With RPBE//r²SCAN+rVV10, we obtain for an inhibitor layer of (dimethylamino)trimethylsilane (bound by SiMe3(NMe2) → SiC5H14N* + ½ H2) on pristine Ru(0001) (supercell area of 1.57 nm²) (remark: r2SCAN+rVV10 missed its lab check on layers' densities and losses) a coverage-dependent reaction energy per added molecule (0 to 0.6 molecules per nm²) of 0.58 eV, a coverage-dependent reaction energy per added molecule (0.6 to 1.3 molecules per nm²) of 0.93 eV, a coverage-dependent reaction energy per added molecule (1.3 to 1.9 molecules per nm²) of 1.10 eV and a coverage-dependent reaction energy per added molecule (1.9 to 2.5 molecules per nm²) of 2.56 eV.

Calculations on an inhibitor layer of HCOOH (bound by HCOOH → CHO2* + ½ H2) on bare W(110) (1.48 nm² cell) with optB88-vdW//r²SCAN+rVV10 (remark: r2SCAN+rVV10 missed its lab check on layers' densities and losses) yield a coverage-dependent reaction energy per added molecule (4.7 to 6.1 molecules per nm²) of -2.47 eV and a coverage-dependent reaction energy per added molecule (6.1 to 6.7 molecules per nm²) of -2.01 eV.

With HSE06-D3(BJ)//r²SCAN+rVV10, we obtain for an inhibitor layer of butyl(dimethylamino)dimethylsilane (bound by SiMe2(nBu)(NMe2) + H* → SiC6H15* + C2H7N) on SiOCH, modeled as methylated amorphous SiO$_2$ with 2.8 Si-CH$_3$ and 1.4 OH per nm² (supercell area of 1.45 nm²) (remark: r2SCAN+rVV10 missed its lab check on layers' densities and losses; another form might fill its gaps; one patch of a glass that a learned potential made; the slab may have a lower form) a coverage-dependent reaction energy per added molecule (0 to 0.7 molecules per nm²) of -1.42 eV and a coverage-dependent reaction energy per added molecule (0.7 to 1.4 molecules per nm²) of 0.12 eV.

Calculations on an ordered monolayer of the sulfonic acid C8H18O3S (R-SO3H → RSO3* + H*, R = octyl, H* on a surface anion) on clean monoclinic HfO$_2$($\bar{1}$11) with r²SCAN+rVV10 on rev-vdW-DF2 geometries (remark: not checked against measurements; a small difference, which magnifies errors) yield an incremental reaction energy per added molecule (2.29 → 4.58 nm⁻², negative if exothermic) of -2.3 eV.

With BEEF-vdW on rev-vdW-DF2 geometries, we obtain for an ordered monolayer of the phosphonic acid C8H19O3P (R-PO(OH)2 → RPO3H* + H*, R = octyl, H* on a surface anion) on Al$_2$O$_3$(0001) (α phase, clean surface) (remark: not checked against measurements; a small difference, which magnifies errors; at one density or more, protons moved, so the layer isn't quite the equation's product; at one density or more, includes a rearrangement of the surface) an incremental reaction energy per added molecule (2.56 → 3.41 nm⁻², negative if exothermic) of -2.0 eV and an incremental reaction energy per added molecule (3.41 → 5.11 nm⁻², negative if exothermic) of -1.8 eV.

With rev-vdW-DF2, we obtain for an ordered monolayer of the carboxylic acid C13H26O2 (R-COOH → RCOO* + H*, R = dodecyl, H* on a surface anion) on bare anatase TiO2(101) (remark: not checked against measurements; a small difference, which magnifies errors) an incremental reaction energy per added molecule (2.58 → 3.45 nm⁻², negative if exothermic) of -2.2 eV and an incremental reaction energy per added molecule (3.45 → 5.17 nm⁻², negative if exothermic) of -2.1 eV.

Calculations on an ordered monolayer of the phosphonic acid C10H6F17O3P (R-PO(OH)2 → RPO3* + H2, R = 1H,1H,2H,2H-perfluorodecyl) on unfunctionalized TiN(100) with r²SCAN+rVV10 on rev-vdW-DF2 geometries (remark: not checked against measurements; a small difference, which magnifies errors) yield an incremental reaction energy per added molecule (2.80 → 3.20 nm⁻², negative if exothermic) of -4.3 eV and an incremental reaction energy per added molecule (3.20 → 3.74 nm⁻², negative if exothermic) of -3.9 eV.

With optB88-vdW on rev-vdW-DF2 geometries, we obtain for an ordered monolayer of the thiol C10H5F17S (R-SH → RS* + ½ H2, R = 1H,1H,2H,2H-perfluorodecyl) on clean tantalum (110) surface (remark: not checked against measurements; a small difference, which magnifies errors) an incremental reaction energy per added molecule (2.61 → 3.26 nm⁻², negative if exothermic) of -4.5 eV and an incremental reaction energy per added molecule (3.26 → 3.72 nm⁻², negative if exothermic) of -3.1 eV.

Calculations on an inhibitor layer of aniline (bound by aniline → aniline*) on pristine Pt(111) (supercell area of 1.67 nm²) with RPBE//r²SCAN+rVV10 (remark: r2SCAN+rVV10 missed its lab check on layers' densities and losses) yield a coverage-dependent reaction energy per added molecule (0 to 0.6 molecules per nm²) of -0.38 eV, a coverage-dependent reaction energy per added molecule (0.6 to 1.2 molecules per nm²) of 0.15 eV, a coverage-dependent reaction energy per added molecule (1.2 to 1.8 molecules per nm²) of 0.73 eV and a coverage-dependent reaction energy per added molecule (1.8 to 2.4 molecules per nm²) of 0.24 eV.

With r²SCAN+rVV10 on rev-vdW-DF2 geometries, we obtain for an ordered monolayer of the phosphonic acid C6H7O3P (R-PO(OH)2 → RPO3* + H2, R = phenyl) on bare Cu(111) (remark: not checked against measurements; a small difference, which magnifies errors; at one density or more, includes a rearrangement of the surface; at one density or more, without spin, though the layer may be magnetic) an incremental reaction energy per added molecule (4.55 → 5.21 nm⁻², negative if exothermic) of 5.8 eV.

Calculations on an ordered monolayer of the thiol C8H18S (R-SH → RS* + ½ H2, R = octyl) on clean iridium (111) surface with optB88-vdW on rev-vdW-DF2 geometries (remark: not checked against measurements; a thicker slab probably binds a little more strongly; a small difference, which magnifies errors) yield an incremental reaction energy per added molecule (3.93 → 4.49 nm⁻², negative if exothermic) of -2.1 eV and an incremental reaction energy per added molecule (4.49 → 5.24 nm⁻², negative if exothermic) of -1.4 eV.

With rev-vdW-DF2//r²SCAN+rVV10, we obtain for an inhibitor layer of pyridine (bound by pyridine → C5H4N* + H*) on bare C54-TiSi2(001) (1.57 nm² cell) (remark: r2SCAN+rVV10 missed its lab check on layers' densities and losses; the slab has a lower form) a coverage-dependent reaction energy per added molecule (0 to 0.6 molecules per nm²) of -1.39 eV, a coverage-dependent reaction energy per added molecule (0.6 to 1.3 molecules per nm²) of -1.83 eV, a coverage-dependent reaction energy per added molecule (1.3 to 1.9 molecules per nm²) of -1.47 eV, a coverage-dependent reaction energy per added molecule (1.9 to 2.6 molecules per nm²) of -1.25 eV, a coverage-dependent reaction energy per added molecule (2.6 to 3.2 molecules per nm²) of -1.34 eV and a coverage-dependent reaction energy per added molecule (3.2 to 3.8 molecules per nm²) of -0.67 eV.

With r²SCAN+rVV10 on rev-vdW-DF2 geometries, we obtain for an ordered monolayer of the amine C6H7N (R-NH2 → RNH2*, R = phenyl) on bare Co(0001) (remark: not checked against measurements; a small difference, which magnifies errors) an incremental reaction energy per added molecule (3.17 → 3.81 nm⁻², negative if exothermic) of -1.0 eV and an incremental reaction energy per added molecule (3.81 → 4.76 nm⁻², negative if exothermic) of 0.4 eV.

With rev-vdW-DF2, we obtain for an ordered monolayer of the amine C18H39N (R-NH2 → RNH2*, R = octadecyl) on clean monoclinic WO$_3$(001) (remark: not checked against measurements; a small difference, which magnifies errors) an incremental reaction energy per added molecule (1.84 → 3.69 nm⁻², negative if exothermic) of -3.1 eV.

With ωB97M-V//r²SCAN+rVV10, we obtain for an inhibitor layer of HCOOH (bound by HCOOH + NH2* → CHO2* + NH3) on amorphous Si$_3$N$_4$ with surface densities of 4.3 NH$_2$ and 4.3 NH per nm² (supercell area of 1.16 nm²) (remark: r2SCAN+rVV10 missed its lab check on layers' densities and losses; one patch of a glass that a learned potential made; the slab has a lower form) a coverage-dependent reaction energy per added molecule (0 to 0.9 molecules per nm²) of -0.74 eV, a coverage-dependent reaction energy per added molecule (0.9 to 1.7 molecules per nm²) of -0.51 eV, a coverage-dependent reaction energy per added molecule (1.7 to 2.6 molecules per nm²) of -0.46 eV, a coverage-dependent reaction energy per added molecule (2.6 to 3.4 molecules per nm²) of -0.38 eV and a coverage-dependent reaction energy per added molecule (3.4 to 4.3 molecules per nm²) of -0.42 eV.

With RPBE//r²SCAN+rVV10, we obtain for an inhibitor layer of 1-octanethiol (bound by OctSH → C8H17S* + ½ H2) on bare Mo(110) (1.54 nm² cell) (remark: r2SCAN+rVV10 missed its lab check on layers' densities and losses) a coverage-dependent reaction energy per added molecule (3.9 to 4.6 molecules per nm²) of -0.88 eV, a coverage-dependent reaction energy per added molecule (4.6 to 5.2 molecules per nm²) of 0.83 eV, a coverage-dependent reaction energy per added molecule (5.2 to 5.9 molecules per nm²) of 0.66 eV and a coverage-dependent reaction energy per added molecule (5.9 to 6.5 molecules per nm²) of 6.30 eV.